DFT results

Crystal; Space group; Functional; Result
PrIrBr; P-3m1; r2SCAN+D4; "elongation of the equilibrium shape 1; flatness of the equilibrium shape 12.48; share of the equilibrium shape on its main form of face 86 %; mean surface energy of the equilibrium shape 0.21 J/m²; sphericity of the equilibrium shape 0.39"
CuBe2GaTe4; I-4; r2SCAN+rVV10; "density 5.60 g/cm³; energy above competing phases 13 meV/atom; cohesive energy 3.50 eV/atom"